Calculated properties

nickel monosilicide in Pnma, suspended 1.26 nm diameter [001]-oriented nanowire, 58 atoms per repeat, as Ni29Si29 by r2SCAN (remark: not checked against measurements; partly reconstructed from the ideal cut) => excess energy with respect to bulk at 0 K 0.482 eV atom⁻¹, (E − E_bulk)/A at 0 K (A the nominal surface area) 2.04 J m⁻²
cobalt monoaluminide in Pm-3m, substrate-free layer, 1.27 nm thick, parallel to the (100) plane, 9 atomic layers, both faces Al-terminated by r²SCAN on rescaled PBEsol geometries (remark: not checked against measurements) => energy ΔE above the bulk crystal at T = 0 K with Al metal as the reservoir for atoms in excess of stoichiometry 0.146 eV atom⁻¹, surface energy per nominal area at 0 K (excess atoms referenced to Al metal) 1.32 J m⁻²
rhodium aluminide in Pm-3m, substrate-free layer, 2.32 nm thick, parallel to the (110) plane, 11 atomic layers by r2SCAN (remark: not checked against measurements) => excess energy with respect to bulk at 0 K 0.140 eV atom⁻¹, (E − E_bulk)/A at 0 K (A the nominal surface area) 1.96 J m⁻²
TiN in Fm-3m, free-standing 0.45 nm thick (110) film, 3 atomic layers by r2SCAN (remark: not checked against measurements) => excess energy with respect to bulk at 0 K 0.822 eV atom⁻¹, (E − E_bulk)/A at 0 K (A the nominal surface area) 3.11 J m⁻²
osmium in P63/mmc, substrate-free layer, 0.22 nm thick, parallel to the (0001) plane, 1 atomic layer by RPBE on rescaled r²SCAN geometries (remark: not checked against measurements; the relaxation wasn't fully converged) => excess energy with respect to bulk at 0 K 2.683 eV atom⁻¹, (E − E_bulk)/A at 0 K (A the nominal surface area) 3.25 J m⁻²
MoP in P-6m2, free-standing 0.81 nm diameter [10-10] nanowire, 20 atoms per repeat, as Mo10P10 by r2SCAN (remark: not checked against measurements; partly reconstructed from the ideal cut) => excess energy with respect to bulk at 0 K 1.090 eV atom⁻¹, (E − E_bulk)/A at 0 K (A the nominal surface area) 2.45 J m⁻²
iridium in Fm-3m, suspended 0.82 nm diameter [110]-oriented nanowire, 10 atoms per repeat by r2SCAN (remark: not checked against measurements; magnetic here, unlike the bulk, perhaps spuriously) => excess energy with respect to bulk at 0 K 1.390 eV atom⁻¹, (E − E_bulk)/A at 0 K (A the nominal surface area) 3.18 J m⁻²
dimolybdenum nitride in I41/amd, suspended 0.48 nm diameter [001]-oriented nanowire, 12 atoms per repeat, as Mo8N4 by PBEsol on rescaled r²SCAN geometries (remark: not checked against measurements) => excess energy with respect to bulk at 0 K 1.679 eV atom⁻¹, (E − E_bulk)/A at 0 K (A the nominal surface area) 2.74 J m⁻²
molybdenum in Im-3m, substrate-free layer, 1.1 nm thick, parallel to the (100) plane, 7 atomic layers by r2SCAN (remark: not checked against measurements; magnetic here, unlike the bulk, perhaps spuriously) => excess energy with respect to bulk at 0 K 0.628 eV atom⁻¹, (E − E_bulk)/A at 0 K (A the nominal surface area) 3.54 J m⁻²
ruthenium monoaluminide in Pm-3m, suspended 0.81 nm diameter [111]-oriented nanowire, 20 atoms per repeat, as Al10Ru10 by r2SCAN (remark: not checked against measurements; magnetic here, unlike the bulk, perhaps spuriously) => excess energy with respect to bulk at 0 K 1.114 eV atom⁻¹, (E − E_bulk)/A at 0 K (A the nominal surface area) 2.72 J m⁻²
trimolybdenum silicide in Pm-3n, suspended 0.42 nm diameter [111]-oriented nanowire, 8 atoms per repeat, as Mo6Si2 by PBEsol on rescaled r²SCAN geometries (remark: not checked against measurements; partly reconstructed from the ideal cut) => excess energy with respect to bulk at 0 K 2.557 eV atom⁻¹, (E − E_bulk)/A at 0 K (A the nominal surface area) 2.97 J m⁻²
gold in Fm-3m, suspended 0.73 nm diameter [110]-oriented nanowire, 7 atoms per repeat by PBEsol on rescaled r²SCAN geometries (remark: not checked against measurements) => excess energy with respect to bulk at 0 K 0.767 eV atom⁻¹, (E − E_bulk)/A at 0 K (A the nominal surface area) 1.31 J m⁻²